Simulation summary

FeCo5Ga4 (P4/mmm), (110) surface, 4.0 Å film by HSE06 -> DOS within ~0.2 eV of EF 0.241 states/eV per atom, near-EF spin polarization -26.03 %, largest single-site spin moment (m_max) 3.277 μB
CaPt2 (P63/mmc), (10-10) surface, 4.6 Å film by r2SCAN -> avg. NN distance rNN 2.787 Å, separation of the film's two opposite outermost atomic planes 3.334 Å, min. internuclear distance 2.578 Å